First-principles data

## iron rhodium oxide (FeRh3O6) (space group R3)
PBEsol+U, on the structure from r²SCAN+U results
high-frequency dielectric constant ε∞: 17.52

## K2Cu2(SeO3)3 (space group P21/c)
r²SCAN+U results
density ρ: 4.21 g/cm³
energy relative to competing phases: -6 meV per atom

## barium lutetium oxide (Ba3Lu4O9) (space group R32)
r2SCAN meta-GGA results
shear modulus: 58 GPa
modulus of elasticity in tension: 150 GPa

## cristobalite-type BPO4 (space group I-4), temperature: 300
Boltzmann equation in the hybrid HSE06 results
direction-averaged lattice thermal conductivity κ_lat at 300 K from the HSE06 phonon BTE: 49.59 W/m-K
lowest principal lattice thermal conductivity (LTC) at 300 K from an HSE06 phonon BTE calculation: 43.59 W/m-K
lattice thermal conductivity anisotropy ratio κ_max/κ_min at 300 K (BTE, HSE06): 1.21
avg. phonon linewidth/frequency (300 K, BTE, HSE06): 0.70 %
κC/(κP + κC) at 300 K (phonon BTE, HSE06): 0.00 %